[BLYP] SiGe (Cm), (010) surface, 6.0 Å film, hydrogen-capped: electron affinity = 3.02 eV
[SCAN] YAl7N8 (#65), carbon on the nitrogen site (site 2 of 3), 6.25% C doping: largest spin moment on one atom = 0.288 μB
[GGA-PBE] NbC (F-43m), (110) surface, 8.6 Å film: surface energy = 1.94 J/m² [measured: NbC (Fm-3m): mean surface energy = 2.35 J/m²]
[rev-vdW-DF2] PbSnS2 (#38), (010) face, slab thickness = 10.3 Å: electron affinity = 4.11 eV